compound	space group	case	theory	remark	result
wet-etch step in which aqueous HF₂⁻ and NH₄⁺ together break the Al-N bond of the AlN model Al(OH)₂(H₂O)-NHAl(OH)₂(H₂O)	-	3 further explicit waters, etchant at 1 mol/L, its parts already together, a path on which the metal first binds the new group	ωB97M-V/C-PCM//B3LYP-D4	this method missed its lab check; the change with temperature is unreliable; the metal has fewer neighbors than in many solids, so may react far more easily than its film; the metal may hold too few waters; ωB97M-V's barriers on metals are below measured ones; forms with a further bridge, which can be much lower, were left out	log10 of the pseudo-first-order Eyring rate constant per bond in s⁻¹ at 80 °C and 1 mol/L preassociated etchant 7.5
Ru(101̄5) with adsorbed cyclo-C(CHCH₂)CH(O)CHCHCHCH	-	-	rev-vdW-DF2	-	net Bader charge of the adsorbate -0.87 e; work function change upon adsorption at one adsorbate per 1.35 nm² -0.52 eV; upper end of the adsorbate's harmonic vibrational spectrum 3089 cm⁻¹
amorphous In-Ga oxide (In:Ga = 2:1)	-	In atom (bonded to 6 O at 2.08 to 2.25 Å), defect-free, quenched sample 2	HSE06 on r2SCAN geometries	such values missed their lab check, which had only other elements; a learned potential made the glass	C_Q (e²qQ/h) of ¹¹⁵In -168 MHz
gas-phase dissociative electron attachment e⁻ + Sn(NHMe)(NEtMe) → Sn(NEtMe)⁻ + NHMe	-	-	ωB97M-V//ωB97X-D3(BJ)	not checked against measurements	thermochemical threshold at 0 K 2.25 eV
initially bare α-Al2O3(0001), after adsorbing 5.1 HBr per nm²	-	removal of one surface atom as AlBr3(g), 1.37 nm² cell	RPBE//r2SCAN+rVV10	not checked against measurements; an upper bound	removal energy of the most easily removed site found, with surface species providing any ligands 4.77 eV
gas-phase dissociative ionization e⁻ + GaMe(iPr) → Ga(iPr)⁺ + CH3 + 2 e⁻	-	-	CCSD(T)//ωB97X-D3(BJ)	not checked against measurements	thermochemical threshold at 0 K 8.58 eV
Ti_Sc substitution at the Σ5 (210)[001] STGB in Cu3Au-type Al₃Sc	-	0.89 solute atoms per nm²	RPBE	not checked against measurements	segregation energy at the most favourable site relative to the corresponding bulk Al₃Sc site, negative if bound -0.05 eV
amorphous Si₃N₄ surface with 4.3 NH₂ nm⁻² and 4.3 NH nm⁻²	-	reaction N-H* + WCl5 → N-WCl4* + HCl at a full inhibitor layer of acetic acid (bound by AcOH + NH2* → C2H3O2* + NH3; 4.3 per nm²), 1.16 nm² cell, gas at 10 Pa	transition-state theory on rev-vdW-DF2//r2SCAN+rVV10	not checked against measurements; its edge-sharing tetrahedra may be unusually reactive; one patch of a glass that a learned potential made; the slab has a lower form; with estimated vibrations	lg(k/s⁻¹) for the reaction starting from the adsorbed state, 400 °C -1.4
Mo(CO)₃ adsorbate on Mo(321)	-	-	rev-vdW-DF2	this method missed its lab check	formation energy relative to Mo(s), CH₄(g), H₂O(g) and H₂(g) 1.81 eV
gaseous CHClBrI	-	name: bromochloroiodomethane	PBE0-D3(BJ)//ωB97X-D3(BJ)	not checked against measurements	adiabatic IP (cation undergoes rearrangement) 9.39 eV; electron affinity at the fixed neutral geometry 0.43 eV; adiabatic electron affinity for forming the anion as weakly bound fragments 1.59 eV; vertical detachment energy (VDE) of the anion as a loosely bound fragment complex 3.32 eV
the gas-phase dissociative electron attachment e⁻ + Ti(tBu)Cl3 → TiCl3 + tBu⁻	-	-	r2SCAN-D4//ωB97X-D3(BJ)	not checked against measurements	thermochemical threshold at 0 K 2.21 eV
non-crystalline In–Ga–Zn oxide with [In]:[Ga]:[Zn] = 10:1:1	-	O atom (bonded to 3 In and 1 Zn at 1.97 to 2.43 Å), defect-free, quenched sample 3	LAK on r2SCAN geometries	such values missed their lab check; a learned potential made the glass	¹⁷O quadrupolar coupling constant C_Q 2.94 MHz
amorphous form of InGaZnO₄	-	O atom (of a hydroxyl; neighbours Zn at 1.98 Å (which has 4 O), In at 2.20 Å (6 O), In at 2.46 Å (6 O); H at 0.980 Å; 0.98 Å from the defect) at interstitial H (charge +1; as a hydroxyl; nearest metals Zn at 2.4 Å, In at 2.7 Å, In at 2.9 Å, Zn at 2.9 Å and In at 2.9 Å), 1 eV broadening, energy scale calibrated to ZnO's measured peak	LAK with a full core hole on r2SCAN geometries	not checked against measurements; a learned potential made the glass; includes a lasting rearrangement of the glass	O K-edge XANES peak height (absolute cross section, peak 1 of 2) 1.26 Mb; O K-edge XAS intensity at the top of peak 2 of 2 (as a cross section) 1.07 Mb
Al(CH3)2Cp adsorbed on Al-terminated γ-TiAl(110)	-	-	RPBE//rev-vdW-DF2	the same calculation in rev-vdW-DF2 missed its lab check; some starts fell apart, so it may be short-lived	formation energy (against Al(CH3)2Cp(g)) 0.12 eV; ΔEf (vs. Al(s), CH₄(g), H₂(g)) 7.93 eV
4H-SiC(0001), with one OH on each top Si atom	-	reaction O-H* + Hf(NMe2)4 → O-Hf(NMe2)3* + HNMe2 (first ligand exchange), 0.98 nm² cell	RPBE//r2SCAN+rVV10	not checked against measurements; on the hexagonally stacked one of this polytype's two terraces	adsorption energy before reaction (negative if bound) 1.42 eV; reaction energy at the most stable site found, from separated reactants to separated products 0.01 eV
ferroelectric Pca2_1 Hf₀.₅Zr₀.₅O₂(111) film sandwiched between Ru(0001) electrodes under short-circuit conditions	-	6 cation planes thick, ordered alloy, hcp Ru strained to fit the film, abrupt single-domain model, polarization counted from cubic fluorite, with 1 O removed for each outermost cation at its top interface, polarized away from the top interface	RPBE on r2SCAN+rVV10 geometries	not checked against measurements; includes any change in the interface's reconstruction	energy relative to the stoichiometric interface (O₂ reference at 0 K, uncorrected) 3.39 eV per O removed
H₂O₂ + Ti(OH)₃(OSi(OH)₃) → Ti(OH)₃(OOH) + Si(OH)₄ (in water)	-	undissociated molecules at 1 mol/L in pure water, no explicit solvent	LC-ωPBE-D3(BJ)/SMD//B3LYP-D4	checked against only a few measurements	Gibbs free energy of reaction at 25 °C 7.5 kJ mol⁻¹
zinc blende Al0.75Sc0.25N with Mg on 4.17% of the cation sites and O on 4.17% of the anion sites	-	stress-free, one quasi-random Al34Sc12Mg2N46O2 cell	r2SCAN	not checked against measurements	a lattice parameter 4.505 Å
gas-phase ligand exchange Ir(acac)(cod) + BH3 → IrH(cod) + BH2OC(CH3)(CHC(CH3)(O))	-	acac: acetylacetonate, cod: 1,5-cyclooctadiene	transition-state theory with Eckart tunneling on r2SCAN-D4//ωB97X-D3(BJ)	not checked against measurements; overstated, as the saddle lies below the reactants; the pair may be trapped as a complex	log10 rate constant (cm3 molecule-1 s-1, 100 °C, high-P limit) -10.1; log10 rate constant (cm3 molecule-1 s-1, 200 °C, high-P limit) -9.6; log10 rate constant (cm3 molecule-1 s-1, 300 °C, high-P limit) -9.4; log10 rate constant (cm3 molecule-1 s-1, 400 °C, high-P limit) -9.5
Si	Fd-3m	Bi on Si's site at the 30° Shockley partial, Burgers vector 1/6⟨112⟩, line along ⟨110⟩, glide plane (111), core structure: glide set, with its core atoms paired along the line, one defect per 15.4 Å of line	r2SCAN	-	dNN(Bi), bulk, q = +1 2.62 Å; q_Löwdin(Bi), bulk, defect charge +1 0.31 e
gaseous NbOF	-	name: fluorooxoniobium	ωB97X-D3(BJ)	-	ω_1 (harmonic, 3 modes in ascending order) 198 cm⁻¹; ω_2 (harmonic, 3 modes in ascending order) 640 cm⁻¹; ω_3 (harmonic, 3 modes in ascending order) 1050 cm⁻¹
isolated system of one neutral oxygen atom and one neutral zirconium atom	-	lowest electronic state found, the interaction energy over the bare nuclei's repulsion	scalar-relativistic r2SCAN	not checked against measurements	screening function χ at an internuclear separation of 0.45 Å 0.0876; screening function χ at an internuclear separation of 0.5 Å 0.0725; screening function χ at an internuclear separation of 0.6 Å 0.0499; screening function χ at an internuclear separation of 0.7 Å 0.0331
hexagonal gallium(III) nitride	-	silicon substituting for nitrogen, net spin 1 μB at charge +4 and 0 μB at charge +3, in a metastable form at charge +4	r2SCAN	it has rearranged away from the named sites; one charge is never the lowest (negative U); the same atoms are lower as another defect; an unsure charge correction; such barriers missed their lab check, and real ones can be far lower	electron capture barrier from Marcus theory (initial charge state +4) 1.08 eV; classical hole-capture energy barrier from the crossing of the configuration-coordinate curves, initial charge +3 0.09 eV; Marcus barrier for hole capture in charge state +3 0.09 eV
gaseous MoBr3	-	10 Pa in 100 Pa of N2	unimolecular rate theory on PBE0-D3(BJ)	the same calculation in ωB97M-V missed its lab check on main-group rates	common logarithm of the upper bound to the total one-step unimolecular thermal decomposition rate in s⁻¹ at 100 °C -30.7; common logarithm of the upper bound to the total one-step unimolecular thermal decomposition rate in s⁻¹ at 200 °C -21.6; common logarithm of the upper bound to the total one-step unimolecular thermal decomposition rate in s⁻¹ at 300 °C -15.8; common logarithm of the upper bound to the total one-step unimolecular thermal decomposition rate in s⁻¹ at 400 °C -11.8
clean Cu(111)	-	methoxo(methyl)bis(methylcyclopentadienyl)hafnium adsorbed, 1.48 nm² cell	transition-state theory on optB88-vdW//r2SCAN+rVV10	not checked against measurements	Arrhenius activation energy of molecular desorption at 250 °C 1.02 eV; log10 of the rate constant for non-dissociative desorption in s⁻¹ at 150 °C 5.9; log10 of the rate constant for non-dissociative desorption in s⁻¹ at 250 °C 8.3; log10 of the rate constant for non-dissociative desorption in s⁻¹ at 350 °C 9.8; log10 of the rate constant for non-dissociative desorption in s⁻¹ at 450 °C 10.9
the gas-phase reaction InH2(NEtMe) → InH + HNEtMe	-	-	PBE0-D3(BJ)	not checked against measurements	reaction enthalpy at 298 K 21.1 kJ mol⁻¹; reaction entropy at 298 K and 1 bar 146 J/(mol K)
the gas-phase dissociative electron attachment e⁻ + SF3 → SF2⁻ + F	-	-	CCSD(T)//ωB97X-D3(BJ)	not checked against measurements	thermochemical threshold at 0 K 0.87 eV
[Al(C₅H₉NO₂)(OH)(H₂O)₄]2+ cation in aqueous media	-	octahedral, singlet, ligand bound by 1 carboxyl O, protonated at amine N; ligand, in any protonation state: L-prolinate	ωB97M-V/SMD//B3LYP-D4 with 12 explicit outer waters	-	combined IAO charge of all outer-sphere H2O molecules 0.54 e
the aqueous cleavage of the Ti-N bond of Ti(OH)3-NHTi(OH)3 (a cluster model of the oxidised surface of a nitride of Ti) by HF2⁻ with NH4⁺	-	3 further explicit waters, etchant at 1 mol/L, its parts already together, a path on which the metal first binds the new group	ωB97M-V/SMD//B3LYP-D4	this method missed its lab check; includes the metal's uptake of water; the metal may hold too few waters; forms with a further bridge, which can be much lower, were left out	ΔG of the product complex vs. separated reactants (25 °C) -108.5 kJ mol⁻¹
m-hafnium dioxide	-	interstitial copper, net spin 0 μB at charge +3 and 1 μB at charge +2	DD-r2SCAN + one-dimensional multiphonon theory with HSE06 coupling	the host also self-traps holes; the repulsion is overstated; such values missed their lab check badly, and real capture can be far faster	hole capture cross section by direct multiphonon emission at room temperature for the defect in charge state +2 9.8e-20 cm²
t-Hf₀.₅Zr₀.₅O₂:Sb (P42/nmc) with 12.5% Sb on the cation sublattice and 3.12% charge-compensating V_O on the O sublattice	-	stress-free, one quasi-random Hf14Zr14Sb4O62 cell	HSE06 on r2SCAN+rVV10 geometries	not checked against measurements; the tetragonal cell is distorted, and is tetragonal only on average	calculated E_gap (counting any defect levels) 3.83 eV
an adlayer of CoCp on Al/Co-terminated CoAl(110)	-	1.6 nm² cell	RPBE//rev-vdW-DF2	not checked against measurements; may include the slab's own magnetism	E_form per adsorbate (mean, 2.5 nm⁻², reference states Co(s), CH₄(g), H₂(g)) 6.17 eV; E_form per adsorbate (mean, 3.1 nm⁻², reference states Co(s), CH₄(g), H₂(g)) 6.50 eV